Formula & Symmetry & Method & Result \\
\hline
ordered Ta$_{0.5}$Nb$_{0.5}$Mn$_{2}$ & P-3m1, trigonal & r2SCAN & tantalum 5d occupation number per atom 4.1; normalized first moment of the occupied Ta 5d projected density of states about E$_{F}$ -2.16 eV; niobium 4d occupation number per atom 4.4; normalized first moment of the occupied Nb 4d projected density of states about E$_{F}$ -2.01 eV; manganese 3d occupation number per atom 5.7; normalized first moment of the occupied Mn 3d projected density of states about E$_{F}$ -2.83 eV \\
In$_{2}$BaCs$_{2}$I$_{6}$ & C2/m, monoclinic & r²SCAN+rVV10 & indium 5p occupation number per atom 1.2; iodine 5p occupation number per atom 5.6; normalized first moment of the occupied I 5p projected density of states about the VBM -1.66 eV \\
Ga$_{5}$InSr$_{3}$Ba$_{2}$ & P-6m2, hexagonal & r2SCAN & barium 5p occupation number per atom 5.9; normalized first moment of the occupied Ba 5p projected density of states about E$_{F}$ -14.22 eV; indium 5s occupation number per atom 1.6; normalized first moment of the occupied In 5s projected density of states about E$_{F}$ -4.87 eV; indium 5p occupation number per atom 3.5; normalized first moment of the occupied In 5p projected density of states about E$_{F}$ -0.62 eV \\
TaK$_{2}$F$_{7}$ & P2$_{1}$/c, monoclinic & r2SCAN & potassium 3p occupation number per atom 6.0; normalized first moment of the occupied K 3p projected density of states about the VBM -8.95 eV; tantalum 5d occupation number per atom 2.0; normalized first moment of the occupied Ta 5d projected density of states about the VBM -3.29 eV; fluorine 2p occupation number per atom 5.6; normalized first moment of the occupied F 2p projected density of states about the VBM -1.60 eV \\
FeNaF$_{3}$ & Cmcm, orthorhombic & r²SCAN+U & iron 3d occupation number per atom 6.1; normalized first moment of the occupied Fe 3d projected density of states about the VBM -3.42 eV; fluorine 2p occupation number per atom 5.8; normalized first moment of the occupied F 2p projected density of states about the VBM -5.16 eV \\
Sn$_{3}$Pt$_{2}$Y$_{3}$ & Cmcm, orthorhombic & r2SCAN & tin 5p occupation number per atom 3.0; normalized first moment of the occupied Sn 5p projected density of states about E$_{F}$ -3.03 eV \\
InSn & P4/mmm & r2SCAN & indium 5s occupation number per atom 1.4; normalized first moment of the occupied In 5s projected density of states about E$_{F}$ -4.44 eV; indium 5p occupation number per atom 1.7; normalized first moment of the occupied In 5p projected density of states about E$_{F}$ -3.83 eV; tin 5s occupation number per atom 1.6; normalized first moment of the occupied Sn 5s projected density of states about E$_{F}$ -6.52 eV \\
In$_{2}$Ag$_{3}$MgY$_{3}$ & Amm2, orthorhombic & r2SCAN & indium 5p occupation number per atom 2.7; normalized first moment of the occupied In 5p projected density of states about E$_{F}$ -2.29 eV \\
Au$_{6}$LaBa$_{2}$ & P6/mmm, hexagonal & r2SCAN & barium 5p occupation number per atom 6.0; normalized first moment of the occupied Ba 5p projected density of states about E$_{F}$ -13.81 eV; lanthanum 5d occupation number per atom 2.1; normalized first moment of the occupied La 5d projected density of states about E$_{F}$ -2.83 eV; lanthanum 4f occupation number per atom 0.2; normalized first moment of the occupied La 4f projected density of states about E$_{F}$ -2.32 eV \\
Al$_{2}$Ga$_{3}$La$_{3}$ & Cmcm, orthorhombic & r2SCAN & gallium 4p occupation number per atom 2.3; normalized first moment of the occupied Ga 4p projected density of states about E$_{F}$ -1.99 eV; aluminum 3p occupation number per atom 2.1; normalized first moment of the occupied Al 3p projected density of states about E$_{F}$ -2.24 eV \\
Ba3CuRu2O9 & P21/m & r2SCAN & oxygen 2p occupation number per atom 5.1; normalized first moment of the occupied O 2p projected density of states about the VBM -2.93 eV \\
Tl$_{3}$Sr$_{4}$Li & R-3m, rhombohedral & r2SCAN & thallium 6s occupation number per atom 1.7; normalized first moment of the occupied Tl 6s projected density of states about E$_{F}$ -6.44 eV; thallium 6p occupation number per atom 2.9; normalized first moment of the occupied Tl 6p projected density of states about E$_{F}$ -1.10 eV \\
Ru$_{4}$YLaP$_{4}$ & P4/mmm, tetragonal & r2SCAN & ruthenium 4d occupation number per atom 7.4; normalized first moment of the occupied Ru 4d projected density of states about E$_{F}$ -3.27 eV; phosphorus 3p occupation number per atom 3.4; normalized first moment of the occupied P 3p projected density of states about E$_{F}$ -5.16 eV \\
Cu$_{3}$TeS$_{2}$ & C2/m, monoclinic & r2SCAN & sulfur 3p occupation number per atom 4.9; normalized first moment of the occupied S 3p projected density of states about E$_{F}$ -3.85 eV \\
CuPt$_{3}$As$_{8}$ & R-3, rhombohedral & r2SCAN & platinum 5d occupation number per atom 8.7; normalized first moment of the occupied Pt 5d projected density of states about E$_{F}$ -4.42 eV; copper 3d occupation number per atom 9.5; normalized first moment of the occupied Cu 3d projected density of states about E$_{F}$ -4.00 eV; arsenic 4s occupation number per atom 1.7; normalized first moment of the occupied As 4s projected density of states about E$_{F}$ -11.30 eV \\
WOBr$_{4}$ & I4/m, tetragonal & r²SCAN+rVV10 & tungsten 5d occupation number per atom 3.7; normalized first moment of the occupied W 5d projected density of states about the VBM -3.79 eV; oxygen 2p occupation number per atom 4.7; normalized first moment of the occupied O 2p projected density of states about the VBM -4.36 eV; bromine 4p occupation number per atom 5.2; normalized first moment of the occupied Br 4p projected density of states about the VBM -1.64 eV \\
Ga$_{4}$Zn$_{3}$PtCa$_{2}$ & P-4m2, tetragonal & r2SCAN & gallium 4p occupation number per atom 2.9; normalized first moment of the occupied Ga 4p projected density of states about E$_{F}$ -2.91 eV \\
Li2Ga3SbO8 & R-3m & r2SCAN & antimony 5p occupation number per atom 1.1; normalized first moment of the occupied Sb 5p projected density of states about the VBM -4.14 eV; oxygen 2p occupation number per atom 5.0; normalized first moment of the occupied O 2p projected density of states about the VBM -2.06 eV \\
InAu$_{4}$Ba$_{2}$Si$_{3}$ & P-4m2, tetragonal & r2SCAN & barium 5p occupation number per atom 6.0; normalized first moment of the occupied Ba 5p projected density of states about E$_{F}$ -13.29 eV; gold 5d occupation number per atom 9.6; normalized first moment of the occupied Au 5d projected density of states about E$_{F}$ -5.06 eV; indium 5s occupation number per atom 1.4; normalized first moment of the occupied In 5s projected density of states about E$_{F}$ -5.52 eV \\
ordered Rb$_{0.5}$Na$_{0.5}$CdCl$_{3}$ & C2/c, monoclinic & r²SCAN+rVV10 & rubidium 4p occupation number per atom 6.0; normalized first moment of the occupied Rb 4p projected density of states about the VBM -8.37 eV; cadmium 4d occupation number per atom 10; normalized first moment of the occupied Cd 4d projected density of states about the VBM -6.68 eV; chlorine 3p occupation number per atom 5.7; normalized first moment of the occupied Cl 3p projected density of states about the VBM -1.23 eV \\
FeHgF$_{6}$ & P-1, triclinic & r²SCAN+U & mercury 5d occupation number per atom 9.8; normalized first moment of the occupied Hg 5d projected density of states about the VBM -3.90 eV; iron 3d occupation number per atom 5.4; normalized first moment of the occupied Fe 3d projected density of states about the VBM -5.82 eV; fluorine 2p occupation number per atom 5.6; normalized first moment of the occupied F 2p projected density of states about the VBM -2.72 eV \\
ordered SrPd$_{2}$Sn$_{1.5}$Si$_{0.5}$ & P-4m2, tetragonal & r2SCAN & silicon 3p occupation number per atom 3.0; normalized first moment of the occupied Si 3p projected density of states about E$_{F}$ -2.82 eV \\
InAuAgSr & R3m, rhombohedral & r2SCAN & indium 5p occupation number per atom 2.9; normalized first moment of the occupied In 5p projected density of states about E$_{F}$ -2.46 eV \\
RhAc$_{2}$Br & R-3m, rhombohedral & r²SCAN+rVV10 & bromine 4p occupation number per atom 5.3; normalized first moment of the occupied Br 4p projected density of states about E$_{F}$ -5.72 eV \\
Pd$_{3}$NiZrHf$_{2}$As$_{4}$ & Pm, monoclinic & r2SCAN & palladium 4d occupation number per atom 9.2; normalized first moment of the occupied Pd 4d projected density of states about E$_{F}$ -3.71 eV; arsenic 4s occupation number per atom 1.5; normalized first moment of the occupied As 4s projected density of states about E$_{F}$ -12.12 eV; arsenic 4p occupation number per atom 3.7; normalized first moment of the occupied As 4p projected density of states about E$_{F}$ -4.22 eV \\
LaP$_{3}$O$_{9}$ & C222$_{1}$, orthorhombic & r2SCAN & lanthanum 5d occupation number per atom 1.0; normalized first moment of the occupied La 5d projected density of states about the VBM -3.60 eV; lanthanum 4f occupation number per atom 0.2; normalized first moment of the occupied La 4f projected density of states about the VBM -2.41 eV; phosphorus 3p occupation number per atom 1.1; normalized first moment of the occupied P 3p projected density of states about the VBM -5.80 eV \\
Ga$_{3}$IrScY$_{2}$Ge$_{2}$ & Amm2, orthorhombic & r2SCAN & gallium 4s occupation number per atom 1.1; normalized first moment of the occupied Ga 4s projected density of states about E$_{F}$ -7.42 eV; gallium 4p occupation number per atom 2.2; normalized first moment of the occupied Ga 4p projected density of states about E$_{F}$ -4.06 eV; germanium 4s occupation number per atom 1.3; normalized first moment of the occupied Ge 4s projected density of states about E$_{F}$ -9.30 eV \\
RhNiHfMg & F-43m, cubic & r2SCAN & hafnium 5d occupation number per atom 3.2; normalized first moment of the occupied Hf 5d projected density of states about E$_{F}$ -2.86 eV; nickel 3d occupation number per atom 8.9; normalized first moment of the occupied Ni 3d projected density of states about E$_{F}$ -2.09 eV; rhodium 4d occupation number per atom 8.5; normalized first moment of the occupied Rh 4d projected density of states about E$_{F}$ -3.06 eV \\
Bi$_{6}$PdIr & R-3, rhombohedral & r²SCAN+rVV10 & bismuth 6p occupation number per atom 3.1; normalized first moment of the occupied Bi 6p projected density of states about E$_{F}$ -2.86 eV \\
BiSc$_{6}$As$_{2}$Se$_{3}$ & C2/m, monoclinic & r2SCAN & arsenic 4s occupation number per atom 1.6; normalized first moment of the occupied As 4s projected density of states about E$_{F}$ -11.65 eV; arsenic 4p occupation number per atom 4.1; normalized first moment of the occupied As 4p projected density of states about E$_{F}$ -3.53 eV; selenium 4p occupation number per atom 4.8; normalized first moment of the occupied Se 4p projected density of states about E$_{F}$ -4.91 eV \\
Sc$_{2}$AsTe & R3m, rhombohedral & r2SCAN & tellurium 5s occupation number per atom 1.7; normalized first moment of the occupied Te 5s projected density of states about E$_{F}$ -12.08 eV; tellurium 5p occupation number per atom 4.7; normalized first moment of the occupied Te 5p projected density of states about E$_{F}$ -3.70 eV \\
Ir$_{4}$CoFe & Cmc2$_{1}$, orthorhombic & r2SCAN & iron 3d occupation number per atom 6.5; normalized first moment of the occupied Fe 3d projected density of states about E$_{F}$ -3.42 eV; cobalt 3d occupation number per atom 7.7; normalized first moment of the occupied Co 3d projected density of states about E$_{F}$ -2.54 eV; iridium 5d occupation number per atom 7.9; normalized first moment of the occupied Ir 5d projected density of states about E$_{F}$ -3.78 eV \\